| Formula | Space group | Case | Functional | Remark | Vacuum work function [eV] |
|---|---|---|---|---|---|
| (100) GaPd2Y surface | Pnma, no. 62 | d_slab = 3.6 Å | HSE06 | - | 4.15 |
| (100) AlPd2ScSr surface | I-4m2, no. 119 | d_slab = 8.5 Å | LDA | - | 3.53 |
| (11-20) CaGeZn surface | P-6m2, no. 187 | d_slab = 8.4 Å | PBEsol | - | 3.63 |
| (11-20) AsAuCa surface | P-6m2, no. 187 | d_slab = 6.5 Å | HSE06 | doubtful | 3.84 |
| HfNbPd | - | thin (100)-oriented layer, film thickness ~8 Å, plane indexed on the ordered lattice, Ni replacing the outermost Pd atoms | HSE06 | - | 3.47 |
| (110) OPdSc3 surface | Cmcm, no. 63 | d_slab = 9.5 Å | r²SCAN | - | 3.30 |
| (001) AuNb4 surface | C2/m, no. 12 | d_slab = 10.8 Å | HSE06 | - | 3.65 |
| (11-20) CHf2Sn surface | R3m, no. 160 | d_slab = 8.2 Å | r²SCAN | - | 3.74 |
| (0001) AuPd3Sb8 surface | R-3, no. 148 | d_slab = 3.8 Å | optB88-vdW | - | 4.48 |
| Ni3Ga2Al | P4/mmm | (110) surface, 8.1 Å film | PBEsol | - | 4.78 |
| MgRuGa | - | (110) film, about 14 Å thick, with Sn for the outermost Ga | HSE06 | - | 4.30 |
| (100) AuBa2 surface | I4/mcm, no. 140 | d_slab = 15.7 Å | HSE06 | - | 2.28 |